Simulation summary

According to r2SCAN, LiAsH6 [R-3] has a direction-averaged hole mass m_h (harmonic mean) of 1.940 m_e.
At the GLLB-SC level, CdI2-type ZnH2O2 (remark: doubtful) shows a direction-averaged hole mass m_h (harmonic mean) of 1.295 m_e.
At the TASK level, wurtzite BeO [P63mc, No. 186] (at 3 GPa) shows a direction-averaged hole mass m_h (harmonic mean) of 0.833 m_e.
At the rev-vdW-DF2 level, BN [Fmm2, No. 42] (at 2 GPa) shows a direction-averaged hole mass m_h (harmonic mean) of 0.912 m_e.